{"formula": "barium palladium platinum oxide BaPdPt₂O₆", "sg": "Cmmm", "xc": "MACE-MPA-0 (machine-learned potential)", "bulk modulus [GPa]": 138}
{"formula": "scandium silicide Sc₂Si", "sg": "I4/mcm", "xc": "DFT (PBEsol)", "bulk modulus [GPa]": 86}
{"formula": "manganese tungsten fluoride MnWF₆", "sg": "R3̄", "xc": "DFT (PBEsol)", "bulk modulus [GPa]": 8}
{"formula": "intermetallic NbGa", "sg": "Cmcm", "xc": "PET-OMAD-S (machine-learned potential)", "bulk modulus [GPa]": 155}
{"formula": "BaCu2", "sg": "P6/mmm", "xc": "HSE06 hybrid DFT", "bulk modulus [GPa]": 35}
{"formula": "intermetallic Mn₃Pb", "sg": "P6₃/mmc", "xc": "r2SCAN meta-GGA", "remark": "doubtful", "bulk modulus [GPa]": 62}
{"formula": "intermetallic TaHfMo₄", "sg": "P3̄m1", "xc": "PET-OMat-S (machine-learned potential)", "bulk modulus [GPa]": 205}
{"formula": "intermetallic ScTiZn", "sg": "P4/nmm", "xc": "PET-OMAD-S (machine-learned potential)", "bulk modulus [GPa]": 81}
{"formula": "intermetallic RuAl₅", "sg": "Pmmm", "xc": "HSE06 hybrid DFT", "bulk modulus [GPa]": 125}
{"formula": "intermetallic TaZr₂W₂Mo", "sg": "Amm2", "xc": "PET-OMAD-S (machine-learned potential)", "bulk modulus [GPa]": 172}
{"formula": "hafnium ruthenium germanide HfRu₂Ge", "sg": "Fm3̄m", "xc": "PET-OMAD-S (machine-learned potential)", "bulk modulus [GPa]": 223}
{"formula": "intermetallic MoRh₂", "sg": "Cmcm", "xc": "DFT (PBEsol)", "bulk modulus [GPa]": 301}
{"formula": "cesium gold bromide Cs₃Au₂Br", "sg": "Immm", "xc": "MACE-MPA-0+D3(BJ) (machine-learned potential)", "bulk modulus [GPa]": 11}
{"formula": "Mg₄SO₃", "sg": "Amm2", "xc": "HSE06 hybrid DFT", "bulk modulus [GPa]": 91}
{"formula": "Ta2Mn", "sg": "P21/m", "xc": "HSE06 hybrid DFT", "bulk modulus [GPa]": 219}
{"formula": "ordered In₀.₈Al₀.₂Sb", "sg": "R3m", "xc": "r2SCAN meta-GGA", "bulk modulus [GPa]": 46}